Compound & Case & Functional & Remark & Nuclear quadrupole coupling constant C_Q of ¹⁷O [MHz] & ηQ \\
\hline
am-InGaZnO4 & O atom (neighbours Zn at 1.93 Å (which has 4 O), Zn at 2.04 Å (4 O), Zn at 2.09 Å (5 O), In at 2.13 Å (5 O); 2.58 Å from the defect) at an O vacancy holding one H (charge +1; as H on metal; the missing O was bonded to 2 In, 1 Ga and 1 Zn; nearest metals Ga at 2.0 Å, In at 2.3 Å, Zn at 2.3 Å, In at 2.4 Å and Zn at 3.3 Å) & r2SCAN & such values missed their lab check; a learned potential made the glass; the sign means little, as η is near 1 & -1.76 & 0.93 \\